{"compound": "amorphous indium gallium zinc oxide with an atomic ratio of In:Ga:Zn = 1:1:2", "system": "Ga atom (neighbours O at 1.81, 1.83 and 1.87 Å; nearest metal Zn at 2.77 Å; 1.87 Å from the defect) with the most spin in its sphere at an O vacancy (charge +1; the missing O was bonded to 1 In, 1 Ga and 2 Zn; nearest metals Ga at 1.9 Å, Zn at 1.9 Å, In at 2.1 Å, Zn at 2.4 Å and In at 3.3 Å)", "method": "LAK on r²SCAN geometries", "remark": "a learned potential made the glass; it may ionize in a larger cell; this form is never the stable one in HSE06", "atomic s spin population ρs in the PAW sphere [electrons]": 0.054, "l = 1 projected spin population in the atom's PAW augmentation sphere [electrons]": 0.077, "d-projected spin population within the atomic PAW sphere [electrons]": 0.012}